DFT results

MACE-MPA-0 (machine-learned potential) gives tetragonal Ca2PbP2 in P-4m2 a lowest ω_opt(Γ) (< 0 if imaginary) of 78.09 1/cm.

CHGNet 0.3.0 (machine-learned potential) gives dhcp Al in P6_3/mmc (+3% (0001) biaxial strain, out-of-plane dimension fixed) a lowest ω_opt(Γ) (< 0 if imaginary) of -57.57 1/cm.

DFT-LDA gives orthorhombic Al3P2As in Imm2 a lowest ω_opt(Γ) (< 0 if imaginary) of 110.6 1/cm.

r2SCAN meta-GGA gives tetragonal Ca4BiAs in I4mm a lowest ω_opt(Γ) (< 0 if imaginary) of 72.35 1/cm.